Simulation summary

amorphous In-Ga-Zn oxide (In:Ga:Zn = 1:3:2), O atom (bonded to 2 Ga and 1 Zn; 2.85 Å from the defect) at interstitial H (charge -1; as H on metal; nearest metals Ga at 1.6 Å, Zn at 2.3 Å, Zn at 2.4 Å, Ga at 2.7 Å and Zn at 3.1 Å) by r2SCAN (remark: such values missed their lab check; a learned potential made the glass; usually not the lowest form at this charge; the sign means little, as η is near 1) -> oxygen-17 quadrupolar coupling C_Q -4.10 MHz, EFG asymmetry parameter η 0.95